Simulation summary

Sr2ZnTaO6 (C2/m) was studied in DFT (r2SCAN), where its site moments (Zn) equals 0.14 μB. ZnNiCrO4 (Imma) was studied in r²SCAN+U, where its site moments (Ni) equals 1.44 μB and its site moments (Cr) equals 2.18 μB. Cu2ScCrO4 (P-3m1) was studied in r²SCAN+U, where its site moments (Cr) equals 2.53 μB. Within DFT (r2SCAN), La6FeGe2S14 (P3) is found to have a site moments (Fe) of 3.46 μB. CrCoRu (P2_1/m) was studied in DFT (r2SCAN), where its site moments (Cr) equals 2.36 μB, its site moments (Co) equals -1.72 μB and its site moments (Ru) equals -0.70 μB. MnUTe3 (Cmcm) was studied in r²SCAN+rVV10, where its site moments (Mn) equals 4.28 μB and its site moments (U) equals 2.47 μB. Within r²SCAN+rVV10, K3GdAt6 (C2) is found to have a site moments (Gd) of 7.03 μB. Ba4NiRe2O12 (R-3m) was studied in r²SCAN+U, where its site moments (Ni) equals 1.73 μB. Rb3Tl2US6 (C2/m) was studied in r²SCAN+rVV10, where its site moments (Tl) equals 0.07 μB and its site moments (U) equals 0.49 μB. Within r²SCAN+U, Pu4Cl5F4 (I4/m) is found to have a site moments (Pu) of 5.01 μB. Ba2BiMgO6 (Fm-3m) was studied in DFT (r2SCAN), where its site moments (O) equals 0.17 μB. Cr2Fe3Rh4 (C2/m) was studied in DFT (r2SCAN), where its site moments (Cr) equals -2.92 μB. Within r²SCAN+U+rVV10, CrNp2Cl8 (C2/m) is found to have a site moments (Cr) of -3.45 μB and a site moments (Np) of 3.66 μB. Zr2Co3Cu (P6_3/mmc) was studied in DFT (r2SCAN), where its site moments (Zr) equals -0.33 μB and its site moments (Co) equals 1.62 μB. Within r²SCAN+U+rVV10, Cs2RbCr2Cl7 (I4/mmm) is found to have a site moments (Cr) of 3.55 μB. Within DFT (r2SCAN), Ba4GdSbO8 (Cmmm) is found to have a site moments (Gd) of 6.82 μB. Within DFT (r2SCAN), NbCoNiZn (F-43m) is found to have a site moments (Nb) of 0.04 μB, a site moments (Co) of 1.45 μB and a site moments (Ni) of 0.59 μB. MnRh12Pt3 (P4/mmm) was studied in DFT (r2SCAN), where its site moments (Mn) equals 3.68 μB. Within DFT (r2SCAN), MgNiIr (Imma) is found to have a site moments (Ir) of 0.05 μB. V3Fe2Pt3 (Immm) was studied in DFT (r2SCAN), where its site moments (Fe) equals 2.95 μB. YSc4Mg5 (P4/mmm) was studied in DFT (r2SCAN), where its site moments (Y) equals 0.04 μB. Cs2NpBr4F2 (C2/m) was studied in r²SCAN+U, where its site moments (Np) equals 2.53 μB. Cs2HgU2Te6 (C2/m) was studied in r²SCAN+rVV10, where its site moments (U) equals 2.23 μB. Within r²SCAN+U, TlPbUBr6 (P-31c) is found to have a site moments (U) of 2.79 μB. Ca2ZnFeO6 (R-3) was studied in r²SCAN+U, where its site moments (Zn) equals -0.13 μB, its site moments (Fe) equals 2.94 μB and its site moments (O) equals -0.18 μB. Within DFT (r2SCAN), Sr2EuBiO6 (R-3) is found to have a site moments (Eu) of 5.92 μB. Within r²SCAN+U, CsRbNpBr6 (P-31c) is found to have a site moments (Np) of 2.99 μB. CsAgUS3 (Cmcm) was studied in r²SCAN+rVV10, where its site moments (U) equals 1.94 μB. Within DFT (r2SCAN), CoNi (I4_1/amd) is found to have a site moments (Co) of 1.99 μB and a site moments (Ni) of 0.75 μB. In experiments on CoNi (Fm-3m), the ordered moment is 1.8 μB (for Co, neutron diffraction) and the ordered moment is 0.6 μB (for Ni, neutron diffraction). Within DFT (r2SCAN), Fe13Si3 (Pm-3m) is found to have a site moments (Si) of -0.10 μB. Within r²SCAN+U, NiSnTaO6 (P42nm) is found to have a site moments (Ni) of 1.14 μB. Within DFT (r2SCAN), Fe4ZnC (C2/c) is found to have a site moments (Zn) of -0.06 μB and a site moments (C) of -0.17 μB.